First-principles data

compound  space group  functional  average distance from the Ni site to its 8 nearest neighbors [Å]
monoclinic Fe₅Ni₂  C2/m  PBEsol  2.438